{"compound": "InPO₄·H₂O", "space_group": "P1̄", "method": "r2SCAN", "phosphorus 3p occupation number per atom": 1.0, "P 3p-band center vs. VBM (occupied states) [eV]": -4.69, "oxygen 2p occupation number per atom": 5.0, "O 2p-band center vs. VBM (occupied states) [eV]": -2.71}
{"compound": "K₂RaSnPo₄", "space_group": "I4̄2m", "method": "r²SCAN+rVV10", "ΔH_f [eV/atom]": -0.95}
{"compound": "Sc₂InSi", "space_group": "Amm2", "method": "r2SCAN", "imaginary part of the dielectric constant due to interband transitions at 0.5 eV": 33, "imaginary part of the dielectric constant due to interband transitions at 0.75 eV": 32, "imaginary part of the dielectric constant due to interband transitions at 1 eV": 15, "imaginary part of the dielectric constant due to interband transitions at 1.25 eV": 13, "imaginary part of the dielectric constant due to interband transitions at 1.5 eV": 15, "imaginary part of the dielectric constant due to interband transitions at 2 eV": 16}
{"compound": "ScTiCu₄ZnAl", "space_group": "P4/mmm", "method": "r2SCAN", "imaginary part of the dielectric constant due to interband transitions at 3 eV": 11, "imaginary part of the dielectric constant due to interband transitions at 5 eV": 14}
{"compound": "Sr₃Pt₇Zn₂", "space_group": "R3̄m", "method": "r2SCAN", "unscreened Drude plasma frequency ħω_p [eV]": 3.13, "smallest eigenvalue of the unscreened plasma frequency tensor [eV]": 2.42, "lowest volume plasmon energy E_p [eV]": 11.87, "plasmonic quality factor −ε_1/ε_2 at 633 nm": 0.24, "solar absorptivity of the opaque material [%]": 41, "daylight transmittance of a 10 nm film [%]": 24}
{"compound": "Ce2TiReN6", "space_group": "P21/c", "method": "r2SCAN", "CIELAB lightness": 74, "CIELAB a* (+ red, − green)": -1, "b*": 4, "C*": 4}
{"compound": "K3SmEr2O6", "space_group": "C2/m", "method": "r²SCAN shifted to the HSE06 gap", "static refractive index n(0)": 1.81, "optical permittivity ε_opt": 3.26, "real part of the complex refractive index at 589 nm": 1.83, "long-wavelength refractive-index anisotropy": 0.074, "optical birefringence at 589 nm": 0.079, "Abbe value": 42}
{"compound": "Cs₃Sr₂CaCl₉", "space_group": "P3̄m1", "method": "r²SCAN+rVV10", "average Bader charge of Cs [e]": 0.89, "average Bader charge of Sr [e]": 1.61, "average Bader charge of Ca [e]": 1.59, "average Bader charge of Cl [e]": -0.83}
{"compound": "CaTi₁₁O₂₀", "space_group": "P1̄", "method": "r²SCAN+U", "electron effective mass m* [m0]": 11.00}
{"compound": "FrF3", "space_group": "P212121", "method": "r²SCAN shifted to the HSE06 gap", "static refractive index n(0)": 1.74, "optical permittivity ε_opt": 3.01, "real part of the complex refractive index at 589 nm": 1.81, "long-wavelength refractive-index anisotropy": 0.337, "optical birefringence at 589 nm": 0.408, "Abbe value": 13}
{"compound": "RbReH₂Cl₈", "space_group": "P1̄", "method": "r²SCAN+rVV10", "effective mass of holes within the layers [m0]": 5.1, "DOS effective mass m*_DOS (holes) [m0]": 4.4, "effective density of states in the valence band at room temperature [cm^-3]": 2.3e+20, "valence-band separation E_v1 − E_v2 within the VBM spin channel [eV]": 0.02, "splitting between the highest spin-up and highest spin-down valence states [eV]": 1.03}
{"compound": "Rb₂HoTmSe₄", "space_group": "P2/m", "method": "r²SCAN+rVV10", "VB1–VB2 splitting [eV]": 0.00}
{"compound": "CoNi₄", "space_group": "R3̄m", "method": "r2SCAN", "stiffness matrix element C11 [GPa]": 403, "stiffness matrix element C12 [GPa]": 150, "stiffness matrix element C13 [GPa]": 117, "stiffness matrix element C33 [GPa]": 415, "stiffness matrix element C44 [GPa]": 85.2, "stiffness matrix element C14 [GPa]": -37.8}
{"compound": "Co₃Ga₂Al", "space_group": "P4/mmm", "method": "r2SCAN", "imaginary part of the dielectric constant due to interband transitions at 3 eV": 8.3, "imaginary part of the dielectric constant due to interband transitions at 5 eV": 10}
{"compound": "Sr₂AtO₆H", "space_group": "P1", "method": "r2SCAN", "average Bader charge of Sr [e]": 1.67, "average Bader charge of At [e]": 3.23, "average Bader charge of O [e]": -1.20, "average Bader charge of H [e]": 0.62}
{"compound": "Hf₃Zr₇Ga₃Sb₃", "space_group": "P6̄2m", "method": "r2SCAN", "average Bader charge of Hf [e]": 0.96, "average Bader charge of Zr [e]": 1.07, "average Bader charge of Ga [e]": -1.65, "average Bader charge of Sb [e]": -1.81}